compound  space group  theory  absorption cross section per particle volume (C_abs/V) for a small sphere immersed in water, 400 to 700 nm [μm²/μm³]  absorption cross section per particle volume (C_abs/V) for a small sphere immersed in water, 700 to 1350 nm [μm²/μm³]
La3PdIn11  P4/mmm, no. 123  r2SCAN  17  3.6